Simulation summary

reduced-density amorphous InGaZnO4 (ρ = 5.53 g cm⁻³), O atom (bonded to 1 In, 1 Ga and 2 Zn; 3.02 Å from the defect) at an O vacancy (charge 0; the missing O was bonded to 1 Ga and 3 Zn; nearest metals Zn at 1.7 Å, Ga at 1.8 Å, Zn at 2.2 Å, Zn at 3.3 Å and Zn at 3.5 Å); r2SCAN (remark: such values missed their lab check; a learned potential made the glass); ¹⁷O quadrupolar coupling constant C_Q -1.36 MHz; quadrupolar asymmetry 0.59